Computed values

crystal & space group & case & method & remark & vacuum work function [eV] \\
\hline
(100)-oriented Nb5Pd2 surface & I4/mmm & 4.9 Å film & GGA-PBEsol & - & 3.90 \\
(11-20)-oriented Ni2CuAl2 surface & P3m1 & 4.0 Å film & vdW-DF2 & - & 4.38 \\
(010)-oriented Y6Rh5Cu surface & Cmmm & 21.5 Å film & r2SCAN meta-GGA & - & 3.44 \\
(001)-oriented LuPb2 surface & I4/mmm & 11.0 Å film & r2SCAN meta-GGA & - & 4.36 \\
(110)-oriented La4Sc surface & I4/mmm & 10.2 Å film & r2SCAN+SOC & - & 2.75 \\
(001)-oriented Hf2Ni2Zn3 surface & C2/m & 11.6 Å film & TASK & - & 3.85 \\
(11-20)-oriented Au2Cu2Sn3Bi surface & P3m1 & 4.3 Å film & DFT-LDA & - & 4.53 \\
(001)-oriented RhNi3 surface & Pmmn & 8.8 Å film & GGA-PBEsol & - & 5.09 \\
(100)-oriented HfVGa surface & P4/nmm & 9.2 Å film & GGA-PBEsol & - & 3.98 \\
(11-20)-oriented Y3C2 surface & R-3m & 7.2 Å film & r2SCAN meta-GGA & - & 2.41 \\
(001)-oriented Ag4Cu surface & Cmcm & 4.0 Å film & GGA-PBEsol & - & 4.59 \\
(110)-oriented In5Sn6 surface & C2/m & 10.8 Å film & HISS & doubtful: the cells may differ in a second way, such as a distortion that only some of them made, so their differences needn't come from the stated change & 4.13 \\